Calculated properties

DFT (r2SCAN) gives a vacancy of C next to interstitial H in 3C-SiC [F-43m] (3C polytype, charge 0, C2v symmetry, local vibrational mode: the 2nd highest of 2, a bend or wag of H across its bonds to Si and Si) a share of the mode's kinetic energy (on the defect's H) of 0.89 and an angle of the motion from a ⟨100⟩ direction (for the defect's H) of 3 degrees.

ωB97M-V/SMD//B3LYP-D4 gives the aqueous reaction Ti(OH)$_{3}$-OSi(OH)$_{3}$ + H$_{3}$PO$_{4}$ (Ti–O cleavage, Ti silicate cluster model) (3 further explicit waters, etchant at 1 mol/L, a path on which the metal first binds the new group) (remark: this method missed its lab check; includes the metal's uptake of water; the metal may hold too few waters; forms with a further bridge, which can be much lower, were left out) an electronic energy of the reactant complex relative to the separated reactants of -100.7 kJ/mol, an electronic energy of the first intermediate relative to the separated reactants (with the bond whole and a new group other than water on the metal) of -121.0 kJ/mol, an electronic energy of the second transition state relative to the separated reactants (Ti-O forms) of -87.9 kJ/mol, an electronic energy of the second intermediate relative to the separated reactants (with the bond whole and a new group other than water on the metal) of -125.1 kJ/mol and an electronic energy of the third transition state relative to the separated reactants (H transfer) of -81.2 kJ/mol.

harmonic transition-state theory on RPBE//rev-vdW-DF2 gives Si$_{3}$H$_{8}$* → SiH$_{3}$SiHSiH$_{3}$* + H* on the Ni-terminated (100) surface of δ-Ni$_{2}$Si (b < a < c setting) with 2.9 CH$_{2}$CHCH$_{2}$/nm² preadsorbed (1.05 nm² cell) (remark: the layer rearranges into a higher form than its reference, and a lower one may exist) a log10 of the reaction probability per collision from the gas (300 °C, if the layer doesn't block it) of -6.5.

DFT-PBEsol gives vacancy-compensated Y-doped HfO$_{2}$ in the antipolar Pbca structure, 6.25% Y on cation sites, 1.56% V_O on O sites (clamped to the polar phase's (111) plane at -1% biaxial strain, in its own lowest orientation, one quasi-random Hf30Y2O63 cell) (remark: not checked against measurements) an energy relative to the polar Pca21 film of -11.1 meV per formula unit.

RPBE//r²SCAN+rVV10 predicts that the reaction O(g) → O(surface) on O-covered InP(110) at a coverage of 2.0 O atoms/nm², starting from the clean surface (1.47 nm² cell) (remark: r2SCAN+rVV10 missed its lab check on metals; a rebuilt layer, which a real surface needn't reach) has a mean reaction energy (from zero up to this coverage) of -5.36 eV.

binary-encounter-Bethe (BEB) theory on G0W0 levels//ωB97X-D3(BJ) gives gaseous Cu(acac)(PH3) (name: (acetylacetonato)(phosphine)copper) (remark: not checked against measurements) a total electron-impact ionization cross section at 8 eV of 0.0161 Å², a total electron-impact ionization cross section at 10 eV of 0.650 Å², a total electron-impact ionization cross section at 12 eV of 1.61 Å², a total electron-impact ionization cross section at 15 eV of 3.76 Å², a total electron-impact ionization cross section at 20 eV of 8.87 Å² and a total electron-impact ionization cross section at 30 eV of 16.4 Å².

r²SCAN ΔSCF on r²SCAN+rVV10 geometries gives an I atom (bonded to Hf, and to Ta of the surface; one of 4 alike) of intact adsorbed HfI4 on clean, distorted cubic TaN(100) surface (coverage 0.65 per nm²) (remark: not checked against measurements; the thin slab distorts; the surface is metastable, as it has a lower form; the slab is probably too thin, so it may be 0.4 eV off) a core-level I 3d5/2 binding-energy shift (relative to I bonded to Hf in gaseous HfI4, after adding the adsorbate-free surface's work function) of -2.57 eV, an initial-state part of the I 3d5/2 shift (relative to I bonded to Hf in gaseous HfI4, after adding the adsorbate-free surface's work function) of -0.58 eV and a final-state (screening) part of the I 3d5/2 shift (relative to I bonded to Hf in gaseous HfI4, after adding the adsorbate-free surface's work function) of -1.99 eV.

hybrid DFT (HSE06) gives S on the O site adjacent to interstitial F (S$_\text{O}$–F$_\text{i}$) in monoclinic hafnium dioxide [P2$_{1}$/c] (in its lowest form at each charge) (remark: it may have changed its form; not checked against measurements) a change in formation energy at +2% biaxial strain in the (001) plane (charge +1, Fermi level at the valence band top) of -357 meV.

harmonic transition-state theory on RPBE//rev-vdW-DF2 gives the cleavage of CH$_{2}$CNCH$_{2}$* into CH$_{2}$NCCH* and H* on Al/Cu-terminated η2-CuAl(001) (setting with b shortest and a longest) a log10 of the forward rate constant in s⁻¹ (200 °C) of -2.3, a log10 of the forward rate constant in s⁻¹ (300 °C) of 0.6, a log10 of the forward rate constant in s⁻¹ (400 °C) of 2.6 and a log10 of the backward rate constant in s⁻¹ (300 °C, per site at unit coverages) of 1.5.

TASK on r²SCAN geometries gives C-substituted GaSb (F-43m, Sb-site dopant fraction 6.25%, dopant concentration 1.1×10²¹ cm⁻³) (periodic array of neutral dopants, at the undoped r2SCAN+rVV10 lattice, no spin-orbit coupling) (remark: not checked against measurements) a Fermi level below the valence band edge of 0.350 eV and a Fermi level below the conduction band edge of 0.746 eV.

HSE06 on r²SCAN geometries gives an O atom (bonded to 1 Ga and 3 Zn; 2.84 Å from the defect) at an O vacancy holding one H (charge +1; as H on metal; the missing O was bonded to 2 Ga and 2 Zn; nearest metals Zn at 1.7 Å, Ga at 1.9 Å, Ga at 2.3 Å, Zn at 2.4 Å and Ga at 3.4 Å) in amorphous In-Ga-Zn oxide (In:Ga:Zn = 1:3:2) (remark: such values missed their lab check; a learned potential made the glass) a quadrupole coupling C_Q of ¹⁷O of 3.31 MHz.

DFT (r2SCAN) gives Sb-substituted GaAs (F-43m, As-site dopant fraction 6.25%, dopant concentration 1.4×10²¹ cm⁻³) (periodic array of neutral dopants, at the undoped r2SCAN lattice) a mean linear lattice strain if the cell were freed of 0.531 % and a linear lattice strain per dopant density of 3.86 Å³.

harmonic transition-state theory on optB88-vdW//rev-vdW-DF2 gives the reaction Al(N(CH3)2)I* → Al(N(CH3)2)* + I* on Al/Cu-terminated θ-CuAl2(101) (remark: the same calculation in rev-vdW-DF2 missed its lab check on barriers; the surface itself rearranges) a log10 of the forward rate constant in s⁻¹ (200 °C) of 8.5, a log10 of the forward rate constant in s⁻¹ (300 °C) of 9.2, a log10 of the forward rate constant in s⁻¹ (400 °C) of 9.7 and a log10 of the backward rate constant in s⁻¹ (300 °C, per site at unit coverages) of 9.9.

DFT (r2SCAN) predicts that Zn$_{2}$SnO$_{4}$ (P$_{4122}$) with 12.5% of the Zn sites occupied by Ti (3.1×10²¹ cm⁻³) (periodic array of neutral dopants, site beside 6 O, at the undoped r2SCAN lattice, no spin-orbit coupling) (remark: not checked against measurements) has a Fermi level above the conduction band edge (undoped host with as many electrons in jellium) of 1.935 eV.

DD-PBE0 on HSE06 geometries gives interstitial H adjacent to interstitial H (H$_\text{i}$–H$_\text{i}$) in α-quartz germanium oxide [P3$_{1}$21] (charge +1, spin 1/2, about C1 symmetry, nucleus: O with 2 Ge at 1.73 to 1.74 Å, 1.74 Å from the atom with the most spin) (remark: this charge is never the stable one) an isotropic ¹⁷O hyperfine coupling a of -113 MHz, an axial ¹⁷O hyperfine coupling b (A∥ = a + 2b) of -7.64 MHz, a quadrupole coupling eQVzz/h of ¹⁷O of -8.40 MHz and a net spin on the atom (in its Voronoi cell) of 0.051 electrons.

r²SCAN-D4/SMD//B3LYP-D4 predicts that hydrolytic cleavage of the titanium–oxygen bond of the TiO$_{2}$ model compound Ti(OH)$_{3}$-OTi(OH)$_{3}$ by H$_{3}$O⁺ in aqueous acid (2 further explicit waters, etchant at 1 mol/L, hydrolysis) (remark: this method missed its lab check; includes the metal's uptake of water; the metal may hold too few waters; forms with a further bridge, which can be much lower, were left out) has a Gibbs energy of the reactant complex relative to the separated reactants (25 °C) of -23.3 kJ/mol, a Gibbs energy of the transition state relative to the separated reactants (Ti-O breaks, 25 °C) of 12.1 kJ/mol and a Gibbs energy of the product complex relative to the separated reactants (25 °C) of 9.6 kJ/mol.